DFT results

Ni₂PtS₆ (C2/m) by r²SCAN+rVV10 -> bulk over shear modulus 1.91, longitudinal sound speed 3.98 km/s, transverse sound speed 2.21 km/s, mean sound speed 2.46 km/s, Debye temperature 279 K, minimum lattice thermal conductivity 0.68 W/(m K)
C₁₇H₁₁N₃ (P1̄) by HSE06 -> calculated least direct gap 3.04 eV, calculated band gap with spin-orbit coupling 2.99 eV
Cl₈KPu₂Tl (P2/m) by r²SCAN+rVV10 -> electron mass (along a) 9.6 m_e, electron mass (along b) 12 m_e
BaGeO₈V₂ (P3̄) by HSE06 -> calculated least direct gap 4.93 eV, calculated band gap with spin-orbit coupling 4.80 eV
BiTiZr₄ (C2/c) by r2SCAN -> unscreened plasma energy of free electrons 1.95 eV, least unscreened plasma energy over polarisations 1.50 eV, lowest plasmon 16.47 eV, plasmonic quality −ε1/ε2 at 633 nm 0.01, sunlight absorbed by an opaque piece 41 %, daylight through a 10 nm film 21 %
Cs₂I₄Pt (I4/mmm) by r²SCAN+rVV10 -> volume 48.8 Å³/atom
Ba3MgW2O9 (C2) by r²SCAN+U -> bulk modulus 141 GPa
AlPt₂Y₆ (Immm) by r2SCAN -> interband ε2 (3 eV) 9.5, interband ε2 (5 eV) 7.4
LaY3Se6 (P21/m) by r²SCAN+rVV10 -> mean Bader charge (La) 1.85 e, mean Bader charge (Y) 1.97 e, mean Bader charge (Se) -1.29 e
HfLa₂MgO₆ (R3̄) by r2SCAN -> mean electron mass 3.90 m_e
Ta2VO6 (C2/m) by r²SCAN+U -> mean electron mass 1.40 m_e
AlCoMn₂ (P4mm) by r2SCAN -> volume 12.8 Å³/atom